Calculated properties

Ti2Al2Hf2C5 (R-3m) was studied in r²SCAN, where its unit-cell edge length a equals 3.337 angstrom and its c lattice constant equals 41.46 angstrom.
The (001) surface of Mg3PdAu (Cmcm) (9.4 Å film) was studied in r²SCAN+rVV10 (remark: doubtful: it includes the strain energy of another functional's geometry), where its surface energy per unit area equals 1.15 J m⁻².
The (010) face of monoclinic AsBa<sub>2</sub>SbZn (P2<sub>1</sub>/m) (11.5 Å thick) was studied in PBEsol, where its surface energy per unit area equals 0.66 J m⁻².
The (10-10) face of hexagonal AuIr<sub>2</sub>Mg<sub>3</sub>Y<sub>3</sub> (P-62m) (19.1 Å thick) was studied in r²SCAN+SOC (remark: doubtful: it includes the strain energy of another functional's geometry), where its surface energy per unit area equals 1.28 J m⁻².
The point defect Cl<sub>S</sub> (4-fold site) in triclinic S<sub>4</sub>Sc<sub>3</sub> (P-1) (1/16 substitution) was studied in PBEsol, where its DOS within ~0.4 eV of E<sub>F</sub> equals 0.327 states/eV per atom.
The point defect W<sub>Nb</sub> (site 1 of 5) in tetragonal Nb<sub>14</sub>SnZn (P4/mmm) (1/28 substitution) was studied in r²SCAN, where its substitutional energy equals -0.16 eV.
Within HSE06, the (010) surface of Sr2GaSbP (P21/m) (8.8 Å film) is found to have a calculated E<sub>g</sub> of 1.21 eV.
Within r²SCAN, monoclinic Ag<sub>3</sub>Au<sub>7</sub> (C2/m) is found to have a ΔH<sub>f</sub> of -0.06 eV/atom.